Computed values

LiH2C5O4 (P-1) by r²SCAN → electron Fröhlich coupling constant 4.30, Frohlich coupling strength for holes 4.21, effective LO phonon energy ħω_LO 80 meV
Cu2S2SeZr (C2/m) by r²SCAN → electron Fröhlich coupling constant 0.717, binding energy of the electron polaron 20 meV, electron polaron mass 0.92 m_e, Frohlich coupling strength for holes 0.607, E_bind of the hole polaron 17 meV, h⁺ polaron eff. mass 0.65 m_e
LaInO3 (lanthanum indium oxide) (P63/mmc) by r²SCAN → electron Fröhlich coupling constant 1.92, binding energy of the electron polaron 106 meV, electron polaron mass 0.58 m_e, effective LO phonon energy ħω_LO 54 meV
FGaO4S (C2/c) by r²SCAN → electron Fröhlich coupling constant 2.46, binding energy of the electron polaron 168 meV, electron polaron mass 0.82 m_e, Frohlich coupling strength for holes 5.51, effective LO phonon energy ħω_LO 66 meV